Computed values

With r2SCAN, we obtain for a Co interstitial (Coᵢ) in tungsten disilicide (WSi₂) (space group No. 139) a q_Bader(Co) of -2.51 e, a Co site moment, m(Co) of 0.0 μ_B, a relaxation volume ΔV_rel of 15.9 Å^3, a minimum Co-Si distance of 2.03 Å and a minimum Co-W distance of 2.60 Å.
With binary-encounter-Bethe (BEB) theory on Hartree-Fock orbitals with an ωB97M-V threshold, we obtain for gaseous SiPh(OMe) (name: methoxo(phenyl)silicon) (remark: not checked against measurements) a Maxwellian electron-impact ionization rate coefficient at T_e = 2 eV of 9.8e-16 m³/s, a Maxwellian electron-impact ionization rate coefficient at T_e = 3 eV of 6.1e-15 m³/s, a Maxwellian electron-impact ionization rate coefficient at T_e = 5 eV of 3.3e-14 m³/s and a Maxwellian electron-impact ionization rate coefficient at T_e = 10 eV of 1.5e-13 m³/s.